Computed values

Crystal, Space group, Method, Quadrupole coupling size (Bi) [MHz], Highest NQR line (Bi) [MHz]
BiPb₂NaSe₄, #10, r2SCAN+rVV10, 163, 27.1